Hg3AsO4 (P21/c)
functional: r²SCAN+rVV10
formation energy: -0.85 eV per atom

tetragonal KH₄BO₄ (I-4)
functional: r²SCAN+rVV10
formation energy: -1.63 eV per atom

monoclinic Li₂ZrS₃ (P2₁/m)
functional: PBE
formation energy: -1.50 eV per atom

tetragonal Sr₂CoN₂ (I4/mmm)
functional: r2SCAN
formation energy: -0.69 eV per atom

tetragonal KAuO (I4/mmm)
functional: r²SCAN+rVV10
formation energy: -0.95 eV per atom

tetragonal Cu₂MnFeS₄ (I-42m)
functional: r2SCAN
formation energy: -0.60 eV per atom

rhombohedral CsYCdTe₃ (R3m)
functional: r2SCAN
formation energy: -1.28 eV per atom

monoclinic MnVO₄ (P2/c)
functional: r²SCAN+U
formation energy: -2.16 eV per atom

monoclinic Ni₃V₂S₆ (C2/m)
functional: r2SCAN
formation energy: -0.69 eV per atom

Ta3Rh2IrSn3 (Imm2)
functional: r2SCAN
formation energy: -0.56 eV per atom

BaCo3O6 (P63/m)
functional: r2SCAN
formation energy: -1.72 eV per atom

orthorhombic MnCrVO₄ (Imma)
functional: r²SCAN+U
formation energy: -2.37 eV per atom

Cu2Sb (P4/nmm)
functional: PBE
formation energy: 0.02 eV per atom
experiment: formation enthalpy -0.0398 eV/atom

orthorhombic YBO₃ (Cmcm)
functional: r²SCAN+U
formation energy: -3.40 eV per atom

monoclinic Na₃Bi₃O₈ (C2/m)
functional: r2SCAN
formation energy: -1.28 eV per atom

NbCl4 (C2/m)
functional: r²SCAN+rVV10
formation energy: -1.62 eV per atom
experiment: formation enthalpy -695 kJ/mol (298 K)

RbCuCl3 (P21/c)
functional: r²SCAN+rVV10
formation energy: -1.43 eV per atom

Li2In (Cmcm)
functional: r2SCAN
formation energy: -0.36 eV per atom

rhombohedral KDyS₂ (R-3m)
functional: rev-vdW-DF2
formation energy: -2.00 eV per atom

tetragonal CoFeO₂ (I4₁/amd)
functional: r²SCAN+U
formation energy: -1.32 eV per atom

tetragonal Ni₂TaGa (I4/mmm), non-spin-polarized
functional: r2SCAN
formation energy: -0.28 eV per atom

tetragonal MnPt₂Cu (P4/mmm)
functional: r2SCAN
formation energy: -0.49 eV per atom

orthorhombic ThMnB₄ (Pbam)
functional: r2SCAN
formation energy: -0.56 eV per atom

Li10Ca2O7 (P-3m1)
functional: r2SCAN
formation energy: -2.23 eV per atom